Relaxed structures from a DFT study of an O vacancy near the interface of orthorhombic HfO2(100) on amorphous SiO2

They can include metastable forms and reference structures, such as a clean host or a free molecule. Learned potentials proposed many of the starting structures, and made any amorphous part.

A periodic cell (Hf100O347Si74), relaxed in HSE06:
521
Lattice="11.312 11.2991 0 -11.2096 11.2991 0 0 0 25.829" pbc="T T T"
O -1.615 7.965 0.001
O -0.1 10.223 0.036
O -1.56 19.276 0.02
O -0.033 21.518 0.048
O -4.494 12.38 0.15
O 6.768 12.37 0.146
O 2.871 6.006 0.166
O -6.317 7.643 0.224
O 4.937 7.64 0.218
O 2.929 17.311 0.158
O 0.338 6.76 0.321
O -4.018 8.849 0.268
O 7.238 8.842 0.258
O -1.936 13.214 0.298
O 9.327 13.2 0.288
O 0.397 18.068 0.328
O -8.804 10.923 0.399
O 2.443 10.913 0.381
O -6.34 15.448 0.428
O 4.925 15.447 0.423
Hf -8.807 13.138 0.949
Hf 2.449 13.135 0.944
Hf -2.186 4.11 0.955
Hf 1.088 4.955 0.958
Hf -2.131 15.42 0.954
Hf 1.145 16.261 0.959
Hf -7.709 9.292 1.092
Hf 3.544 9.287 1.077
Hf -0.01 8.571 1.183
Hf 0.044 19.871 1.202
Hf 4.619 5.876 1.291
Hf -4.455 10.689 1.261
Hf 6.808 10.68 1.258
Hf 4.671 17.171 1.291
Hf -3.066 7.378 1.399
Hf -0.787 11.91 1.433
Hf 10.476 11.908 1.438
Hf -5.328 14.094 1.359
Hf 5.934 14.089 1.353
Hf -3.014 18.682 1.404
O -2.505 10.712 1.753
O 8.76 10.708 1.751
O -6.987 12.907 1.794
O 4.273 12.905 1.782
O -0.342 15.007 1.85
O -0.397 3.696 1.853
O -4.706 6.19 1.88
O 1.851 8.427 1.891
O -4.655 17.49 1.881
O 1.909 19.732 1.901
O 2.014 3.394 2.433
O -5.946 10.059 2.404
O 5.311 10.057 2.395
O 0.993 12.394 2.447
O -3.537 14.626 2.422
O 7.72 14.622 2.421
O 2.065 14.693 2.432
O 0.943 1.095 2.461
O -1.375 7.905 2.548
O -2.406 5.591 2.575
O -7.107 7.881 2.648
O 4.15 7.881 2.639
O -2.354 16.895 2.576
O -1.326 19.207 2.561
O 3.215 5.568 2.662
O -0.266 10.191 2.668
O -4.745 12.318 2.722
O 6.513 12.315 2.718
O 3.258 16.869 2.657
O -0.215 21.493 2.681
O 0.721 6.12 2.943
O 0.772 17.427 2.947
O -3.781 8.641 2.986
O 7.477 8.65 2.981
O -8.242 10.685 3.039
O 3.016 10.686 3.019
O -5.914 15.299 3.035
O 5.343 15.304 3.028
O -1.492 1.622 3.116
O -1.44 12.925 3.111
Hf 0.261 2.837 3.614
Hf -4.23 5.098 3.642
Hf 2.415 7.298 3.607
Hf -6.615 11.814 3.605
Hf 4.642 11.812 3.594
Hf 0.313 14.14 3.609
Hf -4.176 16.397 3.643
Hf 2.468 18.6 3.615
Hf -2.021 9.66 3.705
Hf 9.239 9.662 3.713
Hf 3.422 4.058 4.013
Hf -0.996 6.278 4.011
Hf -5.626 8.561 3.963
Hf 5.633 8.562 3.957
Hf -10 10.838 3.988
Hf 1.261 10.836 3.974
Hf -3.286 13.11 4.016
Hf 7.97 13.107 4.018
Hf 3.472 15.359 4.012
Hf -0.942 17.581 4.018
O -0.957 4.224 4.523
O -5.454 6.505 4.482
O 5.807 6.505 4.478
O 1.251 8.753 4.499
O -3.189 11.06 4.527
O 8.067 11.06 4.525
O -7.722 13.265 4.473
O 3.539 13.268 4.459
O -0.903 15.526 4.522
O 1.302 20.054 4.508
O 0.511 1.29 5.04
O -1.728 8.076 5.042
O -6.214 10.321 5.021
O 5.048 10.321 5.011
O 0.564 12.586 5.015
O -1.676 19.378 5.049
O 2.741 5.807 5.111
O -3.932 14.859 5.052
O 7.327 14.858 5.051
O 2.792 17.107 5.113
O 1.672 3.538 5.208
O -2.825 5.808 5.199
O -7.331 8.056 5.245
O 3.929 8.054 5.236
O -0.585 10.341 5.245
O 1.723 14.84 5.213
O -2.771 17.108 5.202
O -5.05 12.597 5.304
O 6.208 12.599 5.302
O -0.533 21.642 5.258
O 0.172 6.514 5.719
O -4.336 8.798 5.678
O 6.924 8.796 5.674
O 2.458 11.05 5.711
O -8.811 11.051 5.731
O -6.551 15.553 5.716
O 4.706 15.555 5.716
O 0.225 17.816 5.726
O -2.078 13.326 5.753
O 9.177 13.32 5.759
Hf -2.194 4.072 6.28
Hf 4.558 6.326 6.26
Hf 0.073 8.6 6.251
Hf -4.432 10.854 6.265
Hf 6.824 10.856 6.265
Hf -8.915 13.097 6.273
Hf 2.345 13.094 6.262
Hf -2.138 15.374 6.282
Hf 4.604 17.624 6.267
Hf 0.123 19.901 6.263
Hf 1.355 5.115 6.642
Hf -3.178 7.4 6.583
Hf -7.63 9.642 6.609
Hf 3.635 9.642 6.599
Hf -0.886 11.929 6.598
Hf 10.372 11.93 6.615
Hf -5.371 14.171 6.649
Hf -3.124 18.703 6.584
Hf 5.882 14.17 6.651
Hf 1.409 16.418 6.654
O -4.866 6.212 7.108
O 1.912 8.523 7.123
O -4.81 17.509 7.104
O 1.963 19.821 7.13
O -0.364 3.956 7.165
O -2.619 10.791 7.162
O 8.64 10.789 7.156
O -7.095 13.037 7.186
O 4.158 13.041 7.179
O -0.313 15.267 7.17
O 0.834 1.139 7.629
O -1.4 7.933 7.623
O -5.87 10.211 7.643
O 5.391 10.205 7.634
O 0.881 12.438 7.582
O -1.349 19.235 7.629
O 3.146 5.639 7.675
O -3.598 14.73 7.701
O 7.656 14.729 7.702
O 3.194 16.95 7.683
O -2.518 5.667 7.812
O 4.261 7.945 7.834
O -6.999 7.952 7.845
O -0.263 10.176 7.797
O -2.461 16.97 7.821
O -0.218 21.481 7.818
O 1.988 3.377 7.894
O -4.703 12.455 7.937
O 6.54 12.46 7.934
O 2.034 14.685 7.916
O 0.767 6.24 8.33
O -3.764 8.532 8.323
O 7.498 8.528 8.323
O 0.819 17.548 8.343
O -1.518 1.735 8.426
O -8.201 10.78 8.377
O 3.067 10.779 8.359
O -1.465 13.046 8.413
O -5.963 15.245 8.405
O 5.286 15.245 8.414
Hf 0.184 2.876 8.929
Hf -4.344 5.201 8.892
Hf 2.496 7.403 8.857
Hf -2.068 9.697 8.857
Hf 9.179 9.707 8.869
Hf -6.471 11.925 8.922
Hf 4.77 11.939 8.931
Hf 0.238 14.175 8.929
Hf -4.287 16.503 8.89
Hf 2.551 18.708 8.866
Hf 1.22 10.784 9.133
Hf -1.091 6.394 9.162
Hf -10.052 10.799 9.159
Hf -1.038 17.706 9.17
Hf 3.415 4.05 9.304
Hf -5.583 8.671 9.286
Hf 5.678 8.669 9.274
Hf -3.302 13.219 9.325
Hf 7.942 13.215 9.322
Hf 3.466 15.328 9.338
O 1.209 8.732 9.638
O 1.256 20.044 9.641
O -5.589 6.582 9.678
O 5.67 6.575 9.67
O -0.988 4.33 9.8
O -0.916 15.644 9.829
O -3.016 11.218 9.938
O 8.195 11.211 9.903
O -7.675 13.246 9.971
O 3.567 13.253 9.972
O 0.678 12.519 10.092
O 0.585 1.235 10.195
O 2.722 5.815 10.223
O -1.695 8.133 10.209
O -6.116 10.44 10.241
O 5.141 10.434 10.225
O 2.768 17.122 10.242
O -1.64 19.441 10.213
O -0.592 10.337 10.332
O -2.882 5.951 10.37
O -3.926 15.005 10.379
O 7.317 15.004 10.383
O -2.824 17.261 10.379
O -0.557 21.651 10.363
O 1.617 3.524 10.543
O -7.391 8.185 10.523
O 3.872 8.167 10.508
O -5.044 12.757 10.581
O 6.199 12.758 10.582
O 1.652 14.828 10.607
O -4.276 8.924 10.942
O 6.975 8.922 10.94
O 0.003 6.531 10.992
O -6.569 15.592 11.014
O 4.68 15.603 11.038
O 0.07 17.87 11.013
O -2.175 2.2 11.126
O -9.037 10.825 11.095
O 2.257 10.816 11.094
O -2.095 13.504 11.127
Hf 4.43 6.376 11.417
Hf 0.128 8.626 11.412
Hf 4.486 17.702 11.428
Hf 0.197 19.95 11.418
Hf -2.258 4.259 11.472
Hf 2.218 12.846 11.491
Hf -8.979 12.867 11.455
Hf -2.201 15.566 11.471
Hf -4.53 10.925 11.636
Hf 6.714 10.936 11.624
Hf -1.248 11.712 11.649
Hf 10.036 11.755 11.679
Hf 1.189 5.204 11.825
Hf -3.055 7.53 11.82
Hf 1.275 16.547 11.835
Hf -2.996 18.857 11.826
O -4.902 6.346 12.136
Hf -5.32 14.338 12.06
Hf 5.938 14.347 12.074
O -4.849 17.648 12.127
O 1.822 8.21 12.264
Hf -7.911 9.537 12.33
Hf 3.344 9.467 12.279
O 1.877 19.577 12.304
O -0.444 3.908 12.432
O 8.454 11.056 12.524
O -0.402 15.274 12.508
O -2.808 11.054 12.562
O 0.34 12.777 12.592
O 2.985 5.741 12.787
O 3.04 17.109 12.806
O -1.34 19.587 12.845
O -1.39 8.158 12.854
O -0.288 10.282 12.902
O -7.735 12.135 12.899
O 3.511 12.285 12.937
O -2.495 5.779 12.959
O 5.175 10.352 13.04
O -2.44 17.111 12.959
O -0.207 21.743 12.982
O 1.853 3.094 13.132
O 4.592 7.702 13.136
O -6.019 10.318 13.079
O -5.123 12.558 13.075
O 6.13 12.561 13.081
Si 0.174 2.568 13.161
O -6.656 7.718 13.155
O 1.941 14.571 13.249
O -3.763 15.11 13.178
O 7.5 15.09 13.188
Si 0.331 14.159 13.404
Si 6.08 7.205 13.538
O -3.974 8.231 13.528
O 7.268 8.247 13.526
O -6.752 14.608 13.49
Si -5.173 7.204 13.553
O 4.579 14.706 13.553
O 0.767 5.812 13.715
Si 4.839 11.805 13.741
Si -6.388 11.776 13.75
O 0.843 17.135 13.754
Si -0.934 9.25 13.988
Si -0.881 20.656 14.006
Si -3.461 5.133 14.116
Si -3.411 16.451 14.105
O -8.507 9.841 14.217
O 2.744 9.793 14.162
Si 3.074 3.387 14.286
Si 2.244 6.04 14.271
Si 2.318 17.411 14.301
Si 3.213 14.799 14.361
O -4.797 5.98 14.589
O -4.752 17.286 14.582
O -0.233 2.53 14.702
O 0.332 8.675 14.792
O 0.373 20.044 14.802
O -0.217 13.947 14.858
O 2.799 4.756 15.089
Si 1.906 8.847 15.144
O -2.052 9.595 15.104
O 9.184 9.639 15.115
O 2.94 16.176 15.147
O 2.535 7.345 15.154
O 2.572 18.714 15.191
Si 1.941 20.209 15.192
O -6.415 11.964 15.371
O 4.819 11.973 15.367
O -8.388 13.537 15.4
O -2.528 16.275 15.44
O -2.588 4.966 15.459
O 2.911 13.642 15.456
O -10.843 11.549 15.96
O 0.445 11.577 15.981
Si -0.226 1.739 16.096
Si -0.196 13.035 16.19
Si -7.134 13.099 16.314
Si 4.159 13.121 16.334
O -1.78 7.338 16.408
O -1.741 18.653 16.389
O 9.533 12.88 16.517
O 5.104 14.446 16.504
O -6.23 14.454 16.474
Si -2.049 8.929 16.595
O -1.749 12.827 16.585
Si -2.039 20.239 16.593
Si -1.873 5.756 16.689
O 1.835 9.462 16.66
Si -1.835 17.07 16.679
O 1.84 20.791 16.723
O -0.468 5.018 17
O -0.444 16.314 17.029
Si 0.618 10.417 17.124
O 0.563 2.64 17.184
O -3.781 14.366 17.216
Si 0.602 21.741 17.151
O 0.569 13.913 17.309
O 7.535 14.36 17.288
O -3.467 9.149 17.399
O 7.742 9.136 17.386
O -0.795 9.628 17.369
O -0.805 20.94 17.394
Si -5.232 14.884 17.67
Si 6.082 14.879 17.715
O -7.553 12.671 17.827
O 3.741 12.684 17.843
Si -2.595 13.466 17.8
Si 8.746 13.453 17.796
Si -0.183 3.795 18.036
O -2.633 5.552 18.086
Si -0.202 15.103 18.092
O -5.163 16.455 18.079
O 6.143 16.453 18.114
O -2.631 16.877 18.054
O 0.989 11.214 18.486
O -10.422 11.308 18.493
O -1.52 3.072 18.633
O 8.151 12.219 18.633
O -1.572 14.406 18.642
O -3.257 12.282 18.663
Si -4.179 8.904 18.862
Si 7.029 8.903 18.852
Si -3.928 17.101 18.946
Si -3.93 5.799 18.976
O -5.696 14.063 18.979
O 5.603 14.057 19.018
O -5.792 9.044 19.149
O 7.248 7.368 19.249
O 5.418 9.053 19.151
O 0.695 4.301 19.27
O -3.945 7.371 19.26
Si -6.984 13.148 19.288
Si 4.304 13.149 19.308
O 0.664 15.597 19.334
O 1.237 6.88 19.657
O 1.306 18.16 19.657
O -3.465 9.939 19.88
O 7.753 9.926 19.872
Si 0.331 10.916 19.93
O -1.207 11.295 19.896
Si -2.787 11.398 19.925
Si 8.468 11.365 19.957
O 0.617 20.631 20.027
Si 0.371 22.206 19.968
O 0.483 9.338 20.115
O 10.032 11.192 20.145
O 4.771 11.85 20.118
O -6.508 11.851 20.099
Si 1.157 5.406 20.323
O -7.944 13.954 20.336
O 3.341 13.958 20.347
O -3.812 5.06 20.401
O -8.174 8.671 20.362
O 3.039 8.707 20.37
O -3.787 16.352 20.362
Si 1.181 16.704 20.353
Si 1.601 19.492 20.531
Si 1.511 8.203 20.554
Si -6.573 8.769 20.566
Si 4.645 8.775 20.571
O 2.633 5.093 20.868
O 2.651 16.372 20.894
O -10.194 11.718 21.127
O 0.995 11.754 21.122
O 7.97 12.206 21.217
O -6.143 15.616 21.19
O 5.108 15.673 21.185
O -6.057 7.433 21.324
O 5.152 7.429 21.319
O -3.168 12.18 21.262
Si 3.546 3.888 21.385
Si 3.603 15.195 21.396
O 0.193 5.467 21.631
O -6.22 9.912 21.66
O 5.013 9.905 21.676
Si -6.52 11.485 21.678
Si 4.716 11.478 21.695
Si -4.642 15.907 21.652
Si 6.611 15.921 21.672
O 0.219 16.806 21.655
O 1.07 7.883 22.081
O 1.123 19.218 22.058
O -3.971 14.562 22.218
O 7.234 14.559 22.249
O 3.284 11.755 22.323
O -7.929 11.765 22.356
Si -3.948 12.969 22.396
Si 7.257 12.966 22.408
Si 1.715 11.968 22.534
O -5.436 12.357 22.494
Si -9.506 11.95 22.55
O 5.774 12.348 22.55
O -4.773 5.769 22.816
Si 0.453 6.564 22.804
O -4.728 17.066 22.784
Si 0.502 17.913 22.809
Si -5.798 7.024 22.87
Si 5.445 7.013 22.858
O 3.332 3.66 22.981
O 3.407 14.954 22.992
O 1.374 2.117 23.149
O 1.418 13.439 23.14
O 4.078 6.675 23.633
O 1.23 10.885 23.647
O 4.134 18 23.628
O -0.907 6.717 23.656
O -5.091 8.221 23.728
O 6.157 8.208 23.718
O -9.995 10.868 23.663
O -0.851 18.067 23.67
O 1.611 6.177 23.846
O -3.12 12.719 23.767
O 8.128 12.707 23.754
O 1.666 17.518 23.841
Si 2.498 2.844 24.109
Si 2.549 14.143 24.108
Si 2.814 6.936 24.642
Si 2.875 18.255 24.645
O -7.898 13.046 24.947
O 3.349 13.033 24.939
O 2.646 8.462 25.143
Si -5.39 8.677 25.229
Si 5.865 8.671 25.219
Si -10.102 11.06 25.245
Si 1.142 11.066 25.232
O 2.71 19.777 25.156
Si -1.115 6.418 25.25
Si -3.303 13.228 25.26
Si 7.958 13.215 25.252
Si -1.058 17.734 25.257
O 1.866 3.57 25.476
O -0.626 4.775 25.516
O 1.924 14.872 25.476
O -0.57 16.089 25.512
O -6.06 10.099 25.622
O 5.196 10.092 25.612
O -3.795 14.723 25.622
O 7.468 14.71 25.618
O 0.591 1.224 25.764
O -2.66 5.88 25.807
O 0.634 12.528 25.757
O -2.604 17.19 25.805
